DFT results

Rb<sub>5</sub>NaO<sub>2</sub>Te in P4/mmm | HISS | directionally averaged hole effective mass (harmonic mean): 2.172 m_0 | Voigt–Reuss–Hill shear modulus: 7.40 GPa | E<sub>VRH</sub>: 19.73 GPa | C<sub>11</sub>: 34.50 GPa | C<sub>12</sub>: 8.99 GPa | C<sub>13</sub>: 15.53 GPa
Ca<sub>2</sub>Zn<sub>3</sub>Se<sub>4</sub>Te in R3m | r²SCAN | directionally averaged hole effective mass (harmonic mean): 0.800 m_0
ordered Li<sub>0.5</sub>K<sub>1.5</sub>S in P-4m2 | GAM | directionally averaged hole effective mass (harmonic mean): 3.588 m_0
KNa<sub>2</sub>TlBr<sub>2</sub>Cl<sub>2</sub> in P2/m | r²SCAN (remark: doubtful) | directionally averaged hole effective mass (harmonic mean): 1.233 m_0
LiAuO2 in Cmcm | PBEsol (remark: doubtful) | directionally averaged hole effective mass (harmonic mean): 1.900 m_0
CsRbS in F-43m | r²SCAN (remark: doubtful) | directionally averaged hole effective mass (harmonic mean): 2.450 m_0
Cd<sub>2</sub>HgSeTe<sub>2</sub> in Cm | LAK | directionally averaged hole effective mass (harmonic mean): 0.150 m_0
ordered Sr<sub>2</sub>AsCl<sub>0.5</sub>Br<sub>0.5</sub> in P2/m | r²SCAN | directionally averaged hole effective mass (harmonic mean): 0.723 m_0
ordered CsCdBr<sub>0.5</sub>Cl<sub>2.5</sub> in Cm | r²SCAN (remark: doubtful) | directionally averaged hole effective mass (harmonic mean): 2.050 m_0
ordered MoSe<sub>1.25</sub>S<sub>0.25</sub>Te<sub>0.5</sub> in P1 | LDA | directionally averaged hole effective mass (harmonic mean): 1.066 m_0
Ga<sub>2</sub>CS in P-4m2 | PBEsol (remark: doubtful: the gap is so narrow that the bands may be inverted) | directionally averaged hole effective mass (harmonic mean): 0.315 m_0
KMgAgTe2 in I-4m2 | LDA | directionally averaged hole effective mass (harmonic mean): 0.684 m_0
Na<sub>2</sub>N<sub>3</sub>I in P4/mbm | r²SCAN (remark: doubtful) | directionally averaged hole effective mass (harmonic mean): 0.784 m_0
BaSnN<sub>2</sub> in I-42d | PBEsol | directionally averaged hole effective mass (harmonic mean): 1.232 m_0 | Voigt–Reuss–Hill shear modulus: 32.13 GPa | E<sub>VRH</sub>: 85.77 GPa | C<sub>11</sub>: 196.1 GPa | C<sub>12</sub>: 67.61 GPa
Y<sub>4</sub>Te<sub>3</sub>Se<sub>2</sub>S<sub>2</sub> in C2 | LDA (remark: doubtful) | directionally averaged hole effective mass (harmonic mean): 0.553 m_0
Pb2HfSnO6 in Imm2 | TASK | directionally averaged hole effective mass (harmonic mean): 1.651 m_0